## BBr2(a) → BBr(a) + Br(a) on the Mo(110) facet
harmonic transition-state theory on r2SCAN+rVV10//rev-vdW-DF2 results
remark: the same calculation in rev-vdW-DF2 missed its lab check on barriers; no saddle, as the path falls straight to the products; a reactant or product has no intact minimum
log10 of the backward rate constant in s⁻¹ (300 °C, per site at unit coverages): -0.6

## reaction ZrCpCl3* + Al(CH3)3* → Al(CH3)3Cl* + ZrCpCl2* on Al-terminated D023-ZrAl3(110)
harmonic transition-state theory on rev-vdW-DF2 results
remark: this method missed its lab check on barriers; only an estimate, as no saddle converged
log10 of the forward rate constant in s⁻¹ (200 °C, per site at unit coverages): 5.9
log10 of the forward rate constant in s⁻¹ (300 °C, per site at unit coverages): 7.1
log10 of the forward rate constant in s⁻¹ (400 °C, per site at unit coverages): 7.9
log10 of the backward rate constant in s⁻¹ (300 °C, per site at unit coverages): 7.4

## cubic boron arsenide, point defect Ar_i, chemical potentials referenced to the elemental phases
r2SCAN with HSE06 band edges results
remark: a lower state may be missing; not converged with the cell's size; not checked against measurements
formation energy with Fermi level in mid gap: 11.29 eV
most stable charge with Fermi level in mid gap: 0.00 e

## O2 on CO/Rh(111) at a precoverage of 9.9 CO/nm², supercell area of 1.01 nm²
rev-vdW-DF2 results
shortest bond from adsorbate O to surface Rh: 1.97 Å
O-O bond length within the adsorbate: 1.40 Å

## Sb at the Cu(111)/bcc Ta(110) coincidence interface, solute coverage 1 atom per 0.78 nm², 14:10 coincidence cell, 10.2° rotation, Ta strained 3.1% and -2.7%
DFT-r2SCAN results
remark: not checked against measurements; an idealized interface, with no sites tried inside the Ta; the conductor would break within itself first
free-surface segregation energy from a substitutional site in bulk Cu (negative if bound) (solute on the Ta fracture surface): -2.62 eV

## transfer of one chlorine atom from SiHCl3* to the surface, leaving SiHCl2*, on NiSi(111) (Ni/Si-terminated, 1.7 preadsorbed CH2CHCH2/nm²), supercell area of 1.16 nm²
optB88-vdW//rev-vdW-DF2 results
remark: not checked against measurements
reaction energy (each species adsorbed separately): -1.47 eV

## In at the coincidence interface of Cu(111) with C-terminated 3C-SiC(-1-1-1), substituting on the most compressed Cu site, one solute atom per 0.72 nm², matched at 13:9 surface cells, rotated by 13.9°, SiC strained by -1.4% and -1.4%
DFT-r2SCAN results
remark: not checked against measurements; an idealized interface, with no sites tried inside the SiC
segregation energy from a substitutional site in bulk Cu (negative if bound): -0.12 eV

## trigonal tantalum hemicarbide in P-3m1, point defect Os_C, chemical-potential range limited by precipitation of the pure elements or by vacancies forming spontaneously, without other compounds as competing phases
RPBE on r2SCAN geometries results
remark: not checked against measurements
solution energy (Ta-rich, Os from bulk Os): 5.35 eV
solution energy (C-rich, Os from bulk Os): 7.33 eV

## aluminum nitride, H_i–Ga_Al, charge 0, spin 1/2, about Cs symmetry, nucleus: Ga with 4 N at 1.94 to 1.95 Å, part of the defect, 2.46 Å from the atom with the most spin
DFT-HSE06 results
remark: this charge is never the stable one; the sign means little, as η is near 1
quadrupole coupling eQVzz/h of ⁶⁹Ga: -3.19 MHz
field-gradient asymmetry η: 0.90

## a-InGaO (In:Ga = 1:2), Ga atom (bonded to 4 O at 1.83 to 1.89 Å), pristine structure from quench run 5
r2SCAN with semicore states results
remark: such values missed their lab check; a learned potential made the glass; the sign means little, as η is near 1
quadrupole coupling C_Q of ⁷¹Ga: -19.8 MHz

## surface reaction SiHI2_ad → SiI2_ad + H_ad on Si-terminated Mo3Si(110) in the presence of 14.8 coadsorbed F per nm², supercell area of 1.35 nm²
r2SCAN+rVV10//rev-vdW-DF2 results
remark: the same calculation in rev-vdW-DF2 missed its lab check on clean surfaces' barriers; the layer has a lower arrangement that the search missed; the surface itself rearranges; the layer rearranges into a higher form than its reference, and a lower one may exist; may include a further rebuilding of the surface
energy of the transition state less that on the clean surface, both relative to the gas: 1.47 eV

## gas-phase abstraction Rh(MeCp)(chd) + Br → Rh(cyclo[CH2CHCHCHCHCH])(MeCp) + HBr, chd: 1,3-cyclohexadiene
PW6B95-D3(BJ)//ωB97X-D3(BJ) results
remark: the same calculation in ωB97M-V missed its lab check on transition metals' reaction enthalpies
reaction enthalpy at 298 K: -28.2 kJ/mol

## aqueous acid–base equilibrium [Mg(C4H4O6)(H2O)5] ⇌ [Mg(C4H3O6)(H2O)4]⁻ + H⁺ + H2O, ligand, in any protonation state: L-tartrate
ωB97M-V/C-PCM//B3LYP-D4 with no outer waters and a literature proton hydration energy results
remark: the same calculation in ωB97M-V/SMD missed its lab check
pKa at 25 °C: 18.1

## a-InZnO (In:Zn = 1:1), Zn atom (with a share of the trapped electrons; neighbours O at 1.86, 1.99 and 2.01 Å; nearest metal In at 2.66 Å; 5.62 Å from the defect) at interstitial H (charge -1; as a hydroxyl; nearest metals In at 2.5 Å, In at 2.7 Å, In at 2.8 Å, In at 2.8 Å and In at 3.1 Å)
HSE06 on r2SCAN geometries results
remark: such values missed their lab check; a learned potential made the glass; it may ionize in a larger cell; metals trap two of the electrons, and in HSE06 such forms are almost never as stable as charge +1
quadrupole coupling C_Q of ⁶⁷Zn: -23.9 MHz
field-gradient asymmetry η: 0.20

## interstitial O near the interface of amorphous Al2O3 on β-Ga2O3(-201), 0.7 Å into the β-Ga2O3 from interface 1, bonded to 1 Al + 1 Ga + 1 O at charge +1, bonded to 3 Al at charge -2
HISS results
remark: one site in one model; shallow levels aren't counted; the defect moves or rebonds away from this site; its depth differs with its charge
stable charge with the Fermi level at the VBM of β-Ga2O3: 1 e
stable charge with the Fermi level at the CBM of β-Ga2O3: -2 e

## pristine surface of amorphous Al2O3, F atom (in F5W; bonded to W, and to Al of the surface; F-W 2.00 Å, F-surface Al 1.99 Å) of reacted WF6 (split into F5W (on Al and O) and F (on Al)), coverage = 0.90/nm2
HSE06 ΔSCF on r2SCAN+rVV10 geometries results
remark: its lab check passed, but had no case like this; one small patch, and a learned potential made the glass; other products may be lower; less sure, as electrons probably drifted into a level that the hole pulls down
core-level F 1s binding energy (from the vacuum level of the adsorbate-free surface, calibrated to one measured line): 691.59 eV

## the aqueous cleavage of the Si-O bond of Si(OSiH3)F2-OSiH3 (a cluster model of SiO2) by H3PO4, 2 further explicit waters, etchant at 1 mol/L, associative path
LC-ωPBE-D3(BJ)/SMD//B3LYP-D4 results
remark: this method missed its lab check
Gibbs energy of the reactant complex relative to the separated reactants (25 °C): 27.1 kJ/mol
Gibbs energy of the first intermediate relative to the separated reactants (adduct, 25 °C): 25.8 kJ/mol
Gibbs energy of the second intermediate relative to the separated reactants (adduct, 25 °C): 48.0 kJ/mol
Gibbs energy of the third transition state relative to the separated reactants (Si-O breaks, 25 °C): 59.7 kJ/mol
Gibbs energy of the product complex relative to the separated reactants (25 °C): 28.6 kJ/mol

## surface reaction H2(ad) → 2 H(ad) on Ru(0001) with coadsorbed NH (9.8 nm⁻²), supercell area of 1.02 nm²
rev-vdW-DF2 results
remark: not checked against measurements
reaction energy (each species adsorbed separately): -0.25 eV

## (2×1)-reconstructed Si(001) with all other surface sites left bare, band of the Si-Cl stretch of Cl bonded to Si (one mode per cell) at the reacting site before the step Cl* + H* → HCl(g) (at the two atoms of one dimer (Si-Cl and Si-H)), 2.4 nm² surface cell
DFT-PBEsol results
harmonic wavenumber: 509 cm-1

## tetragonal hafnium silicate in I4_1/amd, V_O–F_O, charge -2, spin 1/2, about Cs symmetry, nucleus: Hf with 7 O at 2.20 to 2.72 Å and 1 Si at 2.51 Å, with the most spin
DD-PBE0 on HSE06 geometries results
remark: hardly checked against measurements for such a metal; the orbital term is left out, and may be large; the isotropic part lacks core polarization
isotropic ¹⁷⁷Hf hyperfine coupling a: -50.8 MHz
axial ¹⁷⁷Hf hyperfine coupling b (A∥ = a + 2b): -11.8 MHz

## Σ5 (310)[001] symmetric tilt grain boundary in CsCl-type NiAl, loaded normal to the GB at 0 K, lateral dimensions fixed, 112-site bicrystal, minimum width 5.7 Å, GB spacing 13 Å, 450 eV cutoff, strain relative to the clean bicrystal length, tension positive
DFT-r2SCAN results
normal stress (at 0% strain): -0.1 GPa
normal stress (at 3% strain): 6.7 GPa
normal stress (at 6% strain): 11.9 GPa
normal stress (at 9% strain): 15.9 GPa
normal stress (at 12% strain): 19.2 GPa
normal stress (at 15% strain): 21.1 GPa

## amorphous In-Ga-Zn oxide (In:Ga:Zn = 1:4:1), Ga atom (neighbours O at 1.84, 1.85 and 1.99 Å; H at 1.56 Å; nearest metal Ga at 2.99 Å; 1.56 Å from the defect) at an O vacancy holding two H (charge 0; as two H on metals; the missing O was bonded to 2 Ga and 1 Zn; nearest metals Ga at 1.8 Å, Ga at 2.4 Å, Zn at 2.6 Å, Ga at 3.0 Å and Ga at 3.6 Å)
LAK on r2SCAN geometries results
remark: such values missed their lab check; a learned potential made the glass; includes a lasting rearrangement of the glass
quadrupole coupling C_Q of ⁷¹Ga: 26.9 MHz
field-gradient asymmetry η: 0.75

## Si0.5Ge0.5(100)-(2×1), with one Cl on each dimer atom, etch step Cl2(g) → Cl (held as an anion, near the surface but with no covalent bond to it) + Cl (on the site's own Ge and its neighbour Si), with the surface's Ge-Si (the named bond) parted (the first reaction of Cl2 near the Ge-Si dimer bond of (*Si)2(*SiCl)GeCl), near the site: one Si atom starts bonded to Cl at 2.04, Ge at 2.38, Ge at 2.39, Ge at 2.46 Å, 1.22 nm² cell
transition-state theory on RPBE//r2SCAN+rVV10 results
remark: r2SCAN+rVV10 missed its lab check on barriers; another bond may react more easily; one random arrangement of the alloy
log10 of the rate of crossing the barrier in s⁻¹ (from the gas at 1 Torr, per free site, 25 °C): -17.3
log10 of the rate of crossing the barrier in s⁻¹ (from the gas at 1 Torr, per free site, 250 °C): -8.8
log10 of the rate of crossing the barrier in s⁻¹ (from the gas at 1 Torr, per free site, 600 °C): -4.2

## gas-phase dissociative electron attachment e⁻ + ScEt3 → ScEt2 + C2H5⁻
PBE0-D3(BJ)//ωB97X-D3(BJ) results
remark: not checked against measurements
thermochemical threshold energy at 0 K: 3.15 eV